First-principles data

V_O in a-In-Ga-Zn-O (In:Ga:Zn = 10:1:1), 177-atom supercell, sample 5 / DD-PBE0 (remark: a learned potential made the glass; not checked against measurements) / long-range diffusion barrier relative to the most stable site, q = +2: 1.27 eV
CdZrO$_3$ in its defect-pyrochlore form, stress-free, space group Fd-3m / r2SCAN+rVV10 (remark: not checked against measurements; the defect-pyrochlore cell is probably only metastable; the defect-pyrochlore cell's phonons weren't tested) / shortest unit-cell edge: 10.418 angstrom / intermediate lattice parameter: 10.418 angstrom / longest unit-cell edge: 10.418 angstrom / unit-cell volume per formula unit (V/Z): 70.67 Å3 / maximum displacement from an ideal lattice site: 0.31 angstrom
low quartz (SiO$_2$), Re$_{Si}$ defect, q = -1, S = 2, approximate C2 symmetry / DD-PBE0 on HSE06 geometries (remark: the ground state is unsure) / N↑ − N↓ summed over all O atoms: 0.72 electrons / N↑ − N↓ summed over all Re atoms: 3.23 electrons / N↑ − N↓ summed over all Si atoms: 0.04 electrons
gas-phase reaction Hf(CH3)2Cp2 → Hf(CH3)2Cp + Cp / a collision-limit estimate on r2SCAN-D4//PBE0-D3(BJ) with Lindemann falloff (remark: not checked against measurements) / decadic logarithm of the maximum rate coefficient in s⁻¹ at 300 °C in 100 Pa of N$_2$: -15.7
Si on C's site near the interface of SiO2 on 4H-SiC(11-20), 0.3 Å into the 4H-SiC from interface 2, at a site bonded to 1 O + 3 Si, Fermi level at the VBM of 4H-SiC, against Si and graphite / DFT (r2SCAN) (remark: one site in one model; includes a wider rearrangement of the stack; its depth differs with its charge; not checked against measurements) / defect formation energy in charge state +2: -0.33 eV / defect formation energy in charge state -1: 4.71 eV
Ga_Ni in NiSi(111) (Ni/Si-terminated, site depth 1.7 Å), indexed with b < a < c / RPBE on rescaled rev-vdW-DF2 geometries (remark: the same calculation in rev-vdW-DF2 missed its lab check on pure metals; metastable, as the impurity lies lower away from the site) / incorporation energy of Ga in place of Ni (Ga supplied by gaseous GaH$_3$ minus 3/2 H$_2$, removed atom added to the ferromagnetic Ni crystal): 0.67 eV / segregation energy relative to the equivalent site 4.0 Å below the surface (negative if this site is favored): -0.44 eV
Al(N(CH$_3$)$_2$)I2 on the Al-terminated Al$_3$Ti(110) surface / optB88-vdW//rev-vdW-DF2 (remark: the same calculation in rev-vdW-DF2 missed its lab check on binding energies) / harmonic-oscillator adsorption free energy at 10 Pa, 200 °C: -1.21 eV / harmonic-oscillator adsorption free energy at 10 Pa, 300 °C: -0.91 eV / harmonic-oscillator adsorption free energy at 10 Pa, 400 °C: -0.62 eV
gas-phase dissociative ionization e⁻ + SiCl3(NHMe) → SiCl2(NHMe) + Cl⁺ + 2 e⁻ / ωB97M-V//ωB97X-D3(BJ) (remark: not checked against measurements) / thermodynamic threshold energy at 0 K: 17.82 eV
zinc-blende GaAs (space group F-43m), N on As's site next to a vacancy of As, in its lowest form at each charge / hybrid DFT (HSE06) / ΔE$_f$ (q = +3, E$_F$ = E$_{VBM}$) at a hydrostatic volume change ΔV/V$_0$ = -1.5%: -34 meV / ΔE$_f$ (q = +3, E$_F$ = E$_{VBM}$) at a hydrostatic volume change ΔV/V$_0$ = +1.5%: 26 meV / change in defect formation energy at +2% biaxial strain in the (001) plane, most favorable orientation, charge state +3, Fermi level at the VBM: 323 meV / change in defect formation energy at +1% strain under uniaxial stress along [110] for charge state +3, most favorable orientation, Fermi level at the VBM: 58 meV
ZrO$_2$ in the monoclinic P21/c phase with Si on 6.25% of cation sites, the dopants occupying adjacent cation planes in turn, planes perpendicular to the polar-phase b axis, Zr$_{30}$Si$_2$O$_{64}$ supercell, zero stress / r2SCAN+rVV10 (remark: the monoclinic phase is strongly distorted) / ⟨ε^S⟩, static relative permittivity: 19.0 / smallest principal static relative permittivity, strain-clamped: 16.0 / intermediate principal clamped static permittivity ε^S: 19.4 / largest principal static dielectric constant at fixed strain: 21.6
gaseous MnMe(CO), name: carbonyl(methyl)manganese / ωB97M-V//ωB97X-D3(BJ) (remark: a structure keeps a stray imaginary mode; spin-contaminated) / anion energy change on optimisation from the neutral molecule's geometry: -0.02 eV
gas-phase ion-pair formation e⁻ + MnCpF → MnCp⁺ + F⁻ + e⁻ / PBE0-D3(BJ)//ωB97X-D3(BJ) (remark: not checked against measurements) / thermodynamic threshold energy at 0 K: 8.82 eV
monoclinic Ga$_2$O$_3$, Li$_{Ga}$–Li$_{Ga}$, lowest-energy configuration for each charge state / hybrid DFT (HSE06) (remark: not checked against measurements) / ε(0/-1) − E$_v$: 2.07 eV / pressure coefficient of the (0/-1) transition level relative to the valence band maximum: -7 meV/GPa / pressure dependence of the (0/-1) level depth below E$_C$, d(E$_C$ − E$_T$)/dP: 53 meV/GPa
ionizing electron–Si(CF$_3$)$_2$ collision yielding a rearranged Si(CF$_3$) cation, neutral CF$_3$ and 2 free electrons in the gas phase / CCSD(T)//ωB97X-D3(BJ) (remark: not checked against measurements) / thermodynamic threshold energy at 0 K: 9.55 eV
bare Mo(110), reaction Mo(NMe2)4 → C8H23MoN4* + H* (by C-H scission; Mo(NMe2)4 = tetrakis(dimethylamido)molybdenum) at a full inhibitor layer of acetylacetone (enol) (bound by Hacac → C5H7O2* + ½ H2; 3.3 per nm²), 1.54 nm² cell, gas at 10 Pa / transition-state theory on r2SCAN+rVV10 (remark: not checked against measurements; an unconfirmed saddle; with estimated vibrations) / Arrhenius E$_a$ of the reaction from the adsorbed state at 250 °C: 2.15 eV / log10 of the first-order pre-exponential factor for reaction of the adsorbed species in s⁻¹ at 250 °C: 9.4 / common logarithm of the forward reaction rate coefficient (per second, from the adsorbed state) at 250 °C: -11.3 / log10 of the reaction probability at 250 °C: -24.0
Ir adatom (single) on Ir(111), top layer Ir_3Ni in composition / DFT (PBEsol) (remark: the added element's arrangement is assumed) / adatom–Ir bond length (shortest) at the lowest-barrier diffusion transition state: 2.38 angstrom / vertical distance above the clean surface's outermost atom at the saddle of the minimum-barrier hop: 1.87 angstrom / Bader charge in the transition state (TS) of the easiest hop: -0.12 e / absolute Hirshfeld spin moment of the adatom at the saddle point of the easiest hop: 0.26 Bohr magnetons